Computed values

At the revPBE level, hexagonal tantalum disilicide (remark: doubtful: it includes the strain energy of another functional's geometry) shows a ΔH_f of -0.45 eV per atom. Experiment gives it a formation enthalpy of -119.2 kJ/mol (hexagonal).
According to PBE+D3, a two-dimensional crystal of AlIn₅Se₆ (remark: doubtful: it includes the strain energy of another functional's geometry) has a ΔH_f of -0.51 eV per atom.
At the DFT (PBEsol) level, ordered Ge₀.₅Sn₁.₅SiN₄ [No. 6] (remark: doubtful) shows a ΔH_f of -0.23 eV per atom.
At the DFT (PBE) level, zirconium mononitride [No. 194] shows a ΔH_f of -1.92 eV per atom. When ZrN (Fm-3m) is measured, the formation enthalpy is -87 kcal/mol, or -1.89 eV/atom (298 K).
According to DFT (PBEsol), Cd3SSe2 [R3] has a ΔH_f of -0.57 eV per atom.
At the revPBE level, La4Hf3ZrO14 [R-3m] (remark: doubtful: it includes the strain energy of another functional's geometry) shows a ΔH_f of -3.55 eV per atom.
At the DFT (PBE) level, ordered PtGe₀.₅Si₀.₅ [No. 31] shows a ΔH_f of -0.56 eV per atom.
According to TPSS, TiSn₃S₄Te₂Se₂ [No. 12] (remark: doubtful: it includes the strain energy of another functional's geometry) has a ΔH_f of -0.52 eV per atom.
At the DFT (PBEsol) level, WRuO4 [Cmmm] shows a ΔH_f of -1.59 eV per atom.
According to DFT (PBEsol), WReCo₂P₂ [No. 31] (remark: doubtful: it includes the strain energy of another functional's geometry) has a ΔH_f of -0.44 eV per atom.
According to PET-OMat-S (machine-learned potential), NbWS₂Se₂ [No. 8] (remark: doubtful: it includes the strain energy of another functional's geometry) has a ΔH_f of -0.79 eV per atom.
At the PBE+D3 level, NaBi [No. 123] shows a ΔH_f of -0.30 eV per atom. Measurements on it find a formation enthalpy of -15.6 kcal/mol, or -0.338 eV/atom (298 K).